First-principles data

formula; symmetry; case; functional; remark; result
ScPtPd2; P4/mmm, no. 123; neutral Pt antisite on the Pd site (Pt_Pd), 32-atom cell, μi = μi(pure element); hybrid DFT (HSE06); doubtful: it includes the strain energy of another functional's geometry; energy of formation -0.21 eV
stannite Cu2ZnSnS4; -; substitutional Cr impurity at the Cu site (Cr_Cu), 1 in every 8 substituted; DFT (r2SCAN); -; "net magnetic moment of the simulation cell (spin only) 4.926 Bohr magnetons; largest single-site spin moment (m_max) 3.763 Bohr magnetons"
In2Al3GaTe5Se; Cm; -; PET-OMAD-S+D3(BJ) (machine-learned potential); -; V/N 28.7 Å³ per atom
Heusler TiPd2In; -; -; PET-OMat-S (machine-learned potential); -; E_f -0.57 eV atom⁻¹